## HfZrO4 [Pc], La on Hf's site next to Ta on Hf's site, polar orthorhombic phase, Hf and Zr in alternate (001) planes, charge +1, spin 1/2, about C1 symmetry, nucleus: Zr with 7 O at 2.01 to 2.33 Å, 2.1 Å from the atom with the most spin
HSE06 results
remark: a lower, rearranged state exists; the isotropic part is numerically unsure by about 3 MHz; the isotropic part lacks core polarization
isotropic ⁹¹Zr hyperfine coupling a: 15.0 MHz

## monoclinic ZrO2 [P21/c], vanadium (V, which isn't a vacancy) on Zr's site, charge -2, spin 3/2, about C1 symmetry, nucleus: Zr with 7 O at 2.03 to 2.28 Å, 3.14 Å from the atom with the most spin
PBEsol on HSE06 geometries results
remark: hardly checked against measurements for such a metal; the isotropic part is numerically unsure by about 3 MHz; the isotropic part lacks core polarization
isotropic ⁹¹Zr hyperfine coupling a: -1.70 MHz

## ZrSiO4 [I41/amd], La on Zr's site next to a vacancy of O, charge +2, spin 1/2, about C1 symmetry, nucleus: Zr with 8 O at 2.05 to 2.31 Å, 2.12 Å from the atom with the most spin
HSE06 results
remark: the defect's images may have set the spin's place; the isotropic part is numerically unsure by about 3 MHz; the isotropic part lacks core polarization
isotropic ⁹¹Zr hyperfine coupling a: 10.9 MHz